Simulation summary

* Mo3ReS7Te in Pm, neutral S vacancy (site 1 of 7), 24-atom cell: HSE12s net spin moment of the cell 0.000 μB, largest spin moment on one atom 0.951 μB
* 1T-platinum disulfide, Li substituting for Pt, 1 out of 9: r2SCAN+D3(BJ) (remark: doubtful) net spin moment of the cell 0.481 μB, largest spin moment on one atom 0.069 μB
* zircon-type lutetium orthovanadate, Ge substituting for vanadium, 1 out of 6: r2SCAN+D3(BJ) net spin moment of the cell 1 μB, largest spin moment on one atom 0.169 μB
* CsAuZnTe2 in Cmme, Hg substituting for Au, with 12.5% mercury: WC net spin moment of the cell 0.900 μB, largest spin moment on one atom 0.210 μB
* stannite-type copper zinc germanium selenide, Mn substituting for Ge, 1 out of 4: r2SCANh net spin moment of the cell 3 μB, largest spin moment on one atom 4.294 μB
* ZnAl2SnN4 in Pm, neutral Sn-site vacancy, 32-site supercell: DFT-HSE06 net spin moment of the cell 4 μB, largest spin moment on one atom 0.790 μB
* GeSi10C in P3m1, Ga substituting for Si (site 2 of 10), 1 out of 40: DFT-r2SCAN (remark: doubtful: the moment doesn't fit the electron count, so bands are partly filled on this k-mesh) net spin moment of the cell 0.777 μB, largest spin moment on one atom 0.053 μB
* β-bismuth niobate, Mo substituting for Bi (6-fold site), 1 out of 4: PBEsol+SOC net spin moment of the cell 2.978 μB, largest spin moment on one atom 2.301 μB, largest orbital moment on one atom, in size 0.097 μB
* Cd3Zn2Se3Te2 in P1, In substituting for Zn (next to 3 Se and 1 Te), 1 out of 6: DFT (LDA) (remark: doubtful) net spin moment of the cell 0.004 μB, largest spin moment on one atom 0.001 μB
* CdZn2SSe2 in I-4m2, neutral H interstitial, 30-atom cell: DFT-PBEsol net spin moment of the cell 0.926 μB, largest spin moment on one atom 0.104 μB
* Si2CN4 in Aea2, Rh substituting for Si, with 12.5% rhodium: WC net spin moment of the cell 1 μB, largest spin moment on one atom 0.385 μB
* ordered CdS0.25Se0.75 in P3m1, Ag substituting for Cd (site 3 of 8), 1 out of 24: r2SCAN+rVV10 (remark: doubtful: the moment doesn't fit the electron count, so bands are partly filled on this k-mesh) net spin moment of the cell 0.505 μB, largest spin moment on one atom 0.078 μB
* ordered Hg0.6Zn0.4Te in Cm, vanadium substituting for Zn, 1 out of 6: DFT-PBEsol (remark: doubtful: the moment doesn't fit the electron count, so bands are partly filled on this k-mesh) net spin moment of the cell 2.889 μB, largest spin moment on one atom 2.349 μB
* chalcopyrite silver aluminum telluride, Hg substituting for Ag, 1 out of 8: DFT (LDA) (remark: doubtful) net spin moment of the cell 0.476 μB, largest spin moment on one atom 0.093 μB
* MoTe2 (molybdenum ditelluride), Al substituting for Mo in a sheet, with 11.1% aluminum: DFT-PBEsol (remark: doubtful: the moment doesn't fit the electron count, so bands are partly filled on this k-mesh) net spin moment of the cell 2.002 μB, largest spin moment on one atom 0.198 μB
* Rb2HgC4N4 in Fd-3m, B substituting for C, 1 out of 16: vdW-DF-cx net spin moment of the cell 1 μB, largest spin moment on one atom 0.484 μB
* RbBiF6 (rubidium hexafluorobismuthate) in R-3, neutral F-site vacancy, 24-site supercell: DFT-r2SCAN net spin moment of the cell 1 μB, largest spin moment on one atom 0.169 μB
* Sn2TiO4 in P42/mbc, As substituting for Ti, 1 in 4: DFT-r2SCAN (remark: doubtful: the k-mesh, or the interpolation on it, may be too coarse) net spin moment of the cell 0.500 μB, largest spin moment on one atom 0.260 μB
* delafossite copper aluminum oxide in R-3m, Fe substituting for Cu, with 25% iron: DFT-PBEsol net spin moment of the cell 3 μB, largest spin moment on one atom 2.619 μB
* In6P4AsSb in P3m1, Si substituting for As, 1 in 4: DFT-PBEsol (remark: doubtful: the moment doesn't fit the electron count, so bands are partly filled on this k-mesh) net spin moment of the cell 0.554 μB, largest spin moment on one atom 0.058 μB
* CdIn2O4 (cadmium indate) in I4_1/amd, Nb substituting for In, 1 out of 8: r2SCAN+D3(BJ) (remark: doubtful: the moment doesn't fit the electron count, so bands are partly filled on this k-mesh) net spin moment of the cell 1.187 μB, largest spin moment on one atom 0.577 μB
* wurtzite zinc sulfide, Ir substituting for Zn, 1 out of 18: MS1 net spin moment of the cell 3 μB, largest spin moment on one atom 1.683 μB
* wurtzite-stannite copper zinc germanium sulfide, vanadium substituting for Zn, 1 out of 4: DFT-PBEsol net spin moment of the cell 2.915 μB, largest spin moment on one atom 1.963 μB
* EuCl2 (europium(II) chloride) in Pnma, neutral Li at an interstitial site, 24-site supercell: N12 net spin moment of the cell 56.95 μB, largest spin moment on one atom 6.816 μB
* BaAg2SnSe3Te in P1, Fe substituting for Sn, 1 out of 4: r2SCAN+rVV10 (remark: doubtful: the moment doesn't fit the electron count, so bands are partly filled on this k-mesh) net spin moment of the cell 4.756 μB, largest spin moment on one atom 3.681 μB
* YScO2 in R-3m, neutral Sc-site vacancy, 28-site supercell: r2SCAN+rVV10 (remark: doubtful: the moment doesn't fit the electron count, so bands are partly filled on this k-mesh) net spin moment of the cell 0.556 μB, largest spin moment on one atom 0.018 μB
* pyrochlore gadolinium stannate, Se substituting for O (next to 4 Gd), 1 out of 28: DFT-PBEsol net spin moment of the cell 56 μB, largest spin moment on one atom 6.855 μB
* ScInS2 in R-3m, Pb substituting for In, 1 out of 7: rSCAN net spin moment of the cell 1 μB, largest spin moment on one atom 0.320 μB
* Ti2CrIr in P4/mmm, Mn substituting for Cr, with 25% manganese: DFT-r2SCAN (remark: doubtful) net spin moment of the cell 2.584 μB, largest spin moment on one atom 1.405 μB
* ordered HgS0.25Se0.75 in Pmn2_1, As substituting for Se (site 1 of 2), 1 out of 12: DFT-PBEsol (remark: doubtful) net spin moment of the cell 0.487 μB, largest spin moment on one atom 0.070 μB
* ScInO3 in R3, Ge substituting for In (site 1 of 2), 1 out of 8: DFT-HSE06 (remark: doubtful) net spin moment of the cell 0.000 μB, largest spin moment on one atom 0.000 μB
* NiNbO4 in I4_1md, neutral Nb-site vacancy, 36-site supercell: DFT-PBEsol (remark: doubtful: the moment doesn't fit the electron count, so bands are partly filled on this k-mesh) net spin moment of the cell 4.482 μB, largest spin moment on one atom 1.140 μB